First-principles data

LDA run on Ca and Hf co-doped wurtzite GaN (16.7% and 16.7% of cation sites, respectively), film orientation (0001), -2% biaxial strain, single quasi-random Ga32Ca8Hf8N48 supercell, lowest unconstrained path located for switching 48 formula units (remark: not checked against measurements) finished: ferroelectric switching barrier = 72.4 meV per formula unit
PBEsol run on Ge diffusion along the (10-11)[1-210] symmetric tilt grain boundary in hcp Ru (remark: the same calculation in r2SCAN missed its lab check) finished: diffusion activation energy along [1-210], including any defect formation = 4.01 eV, diffusion activation energy along [10-1-2], including any defect formation = 4.70 eV, activation energy in the easiest direction minus the bulk value = -0.73 eV, difference between grain-boundary and bulk activation energies plus segregation energy (lowest-barrier direction) = -1.45 eV
r²SCAN ΔSCF on r²SCAN+rVV10 geometries run on bare AlN(10-10), F atom (in C4F3; bonded to C; F-C 1.34 Å; one of 2 alike) of reacted hexafluorobutadiene (split into 3 × F (on Al) and C4F3 (on Al and N)), coverage 1.08 per nm² (remark: its lab check passed, but had no case like this; other products may be lower) finished: F 1s core-level binding energy (CLBE, from the surface's pre-adsorption vacuum level, aligned to one measured peak) = 691.00 eV
ωB97M-V//r²SCAN+rVV10 run on amorphous ZrF4 model, reaction ZrI* + F* + SiI4(g) → ZrI2* + SiFI3(g) at a top Zr atom (originally bonded to 6 F), cell area 1.39 nm² (remark: not checked against measurements; one site of one small amorphous model) finished: reaction energy of the ligand's uptake = 0.17 eV
HSE06 (relaxed in HSE06) + transition-state theory with r²SCAN prefactors run on Cl at an interstitial site in low-density amorphous InGaZnO4, ρ = 4.75 g cm⁻³, averaged over sites (remark: a learned potential made the glass; not checked against measurements; a lower hop is often missed; one hop doesn't show how mobile it is) finished: log10 of the Cl hopping rate in s⁻¹ over the lowest barrier, charge state -1, at 100 °C = 1.1, log10 of the Cl hopping rate in s⁻¹ over the lowest barrier, charge state -1, at 250 °C = 4.2, log10 of the Cl hopping rate in s⁻¹ over the lowest barrier, charge state -1, at 400 °C = 6.0
HSE06 on r²SCAN geometries run on amorphous Ga-Zn oxide (Ga:Zn = 5:1), O atom (bonded to 3 Ga; 2.77 Å from the defect) at an O vacancy (charge 0; the missing O was bonded to 3 Ga; nearest metals Ga at 1.5 Å, Ga at 1.5 Å, Ga at 2.4 Å, Ga at 2.9 Å and Ga at 3.3 Å) (remark: such values missed their lab check; a learned potential made the glass) finished: ¹⁷O C_Q = 6.20 MHz
HSE06-D3(BJ)//r²SCAN+rVV10 with a ωB97M-V cluster correction run on H/Ge(111) at a coverage of one H on every top-layer Ge atom, etch step (*Ge)GeHCl2 → *GeCl + GeHCl(g) (GeHCl leaving), in-plane cell area of 1.25 nm² (remark: not checked against measurements) finished: energy change to the adsorbed products prior to desorption = 1.11 eV
r²SCAN+rVV10 on r²SCAN geometries run on interstitial Hf in amorphous Si3N4, total charge +2, EF halfway between the band edges, sample mean over cells with the metal at each cell's lowest-energy site (remark: not checked against measurements; a learned potential made the glass; the guest binds to a flaw of the glass in some cells) finished: heat of solution relative to bulk Hf = 0.28 eV, solution energy with a gas-phase Hf atom as reference = -6.41 eV